DFT (LDA) predicts that a (10-10) slab of B4 MgO (14.3 Å film) has an ionization potential of 5.74 eV. Measurements on MgO (Fm-3m) find an ionisation energy of 9.1 eV (UPS).